According to r2SCAN, MoNi7 [Fm-3m] (-1.5% biaxial strain in the (001) plane) has a density of states within about 0.2 eV of the Fermi level of 1.031 states/eV per atom, a spin polarisation near the Fermi level of -32.72 %, a largest spin moment on one atom of 0.899 μB, an energy relative to the unstrained cell of 4.221 meV/atom and a mean in-plane stress, positive in tension of -4.113 GPa.
At the HSEsol level, rhombohedral WMo2Ni [R-3m] (in the unit cell of NbMo2Ni) shows a density of states within about 0.2 eV of the Fermi level of 0.672 states/eV per atom and a mean Fermi velocity of 5.351 10⁵ m/s.
At the r2SCAN level, monoclinic ordered Ba1.5Ca0.5LaN2 [Pm] (1.5 GPa) shows a density of states within about 0.2 eV of the Fermi level of 0.316 states/eV per atom.
At the r²SCAN+SOC level, orthorhombic Sr2Au3Ag4 [Fmmm] shows a density of states within about 0.2 eV of the Fermi level of 0.340 states/eV per atom.
According to r2SCAN, LaYMn2CSi2 [Cm] has a density of states within about 0.2 eV of the Fermi level of 0.715 states/eV per atom.
According to r2SCAN, orthorhombic HfNb2P [Cmcm] ((001) plane strained biaxially by +1.5%) has a density of states within about 0.2 eV of the Fermi level of 0.388 states/eV per atom, an energy relative to the unstrained cell of 7.100 meV/atom and a mean in-plane stress, positive in tension of 4.482 GPa.
At the LDA (VWN) level, cubic V3Co [Pm-3n] (+3% uniaxial strain parallel to [110]) (remark: doubtful: the average over energy may be far from the value at the Fermi level itself, and can even change the other way) shows a density of states within about 0.2 eV of the Fermi level of 0.842 states/eV per atom.
According to PBEsol, CaMgNiGa2 [P4/mmm] (at 6 GPa) has a density of states within about 0.2 eV of the Fermi level of 0.476 states/eV per atom.
According to r2SCAN, tetragonal Mn2Zr2CSn2 [I4/mmm] (in the unit cell of Mn2Zr2CGe2) has a density of states within about 0.2 eV of the Fermi level of 0.347 states/eV per atom, a spin polarisation near the Fermi level of 13.35 % and a largest spin moment on one atom of 2.899 μB.
According to optB88-vdW, tetragonal Co [I4/mmm] has a density of states within about 0.2 eV of the Fermi level of 1.323 states/eV per atom, a mean Fermi velocity of 3.432 10⁵ m/s, a spin polarisation near the Fermi level of -78.57 % and a largest spin moment on one atom of 1.709 μB. When Co (P63/mmc) is measured, the ordered moment is 1.72 μB (for Co, 0 K, neutron diffraction).
At the PBEsol level, PtAl2 [I4/mmm] shows a density of states within about 0.2 eV of the Fermi level of 0.238 states/eV per atom and a mean Fermi velocity of 9.515 10⁵ m/s.
At the vdW-DF3-opt1 level, 2H-NbSe2 (-1% uniaxial strain parallel to [11-20]) shows a density of states within about 0.2 eV of the Fermi level of 0.953 states/eV per atom, an energy relative to the unstrained cell of 0.853 meV/atom and a uniaxial stress, positive in tension of -1.282 GPa.
At the HSE12s level, hexagonal CoAl3 [P63/mmc] (+2.25% [0001] uniaxial strain, lateral dimensions fixed) shows a density of states within about 0.2 eV of the Fermi level of 0.148 states/eV per atom, an energy relative to the unstrained cell of 6.373 meV/atom and a uniaxial stress, positive in tension of 6.524 GPa.
At the r2SCAN level, cubic SrBaZrVO6 [F-43m] shows a density of states within about 0.2 eV of the Fermi level of 0.337 states/eV per atom, a spin polarisation near the Fermi level of 100 % and a largest spin moment on one atom of 0.980 μB.
At the HSE06 level, tetragonal Ti4O5 [I4/m] ((001) plane strained biaxially by +1%) shows a density of states within about 0.2 eV of the Fermi level of 0.301 states/eV per atom, an energy relative to the unstrained cell of 3.042 meV/atom and a mean in-plane stress, positive in tension of 4.675 GPa.
According to PBEsol, tetragonal MgTaCo4Ga2 [P4/mmm] has a density of states within about 0.2 eV of the Fermi level of 0.620 states/eV per atom, a spin polarisation near the Fermi level of 47.58 % and a largest spin moment on one atom of 0.311 μB.